Calculated properties

According to HSE06, a substitutional chromium impurity at the silicon site (CrSi) in quartz (silica) in P3_221, no. 154 (charge -2, spin 2, about C2 symmetry, nucleus: O with 1 Si at 1.56 Å and 1 Cr at 1.98 Å, 1.98 Å from the atom with the most spin, mean of 2 alike) has an isotropic part of the ¹⁷O hyperfine tensor of 2.31 MHz, an axial component of the ¹⁷O hyperfine tensor, (A∥ − A_iso)/2 of 0.86 MHz, an oxygen-17 quadrupole coupling constant (QCC) of -3.07 MHz, a η_Q of 0.59, an atomic spin population (Voronoi partitioning) of 0.065 electrons and a l = 0 projected spin population in the atom's PAW sphere of -0.001 electrons.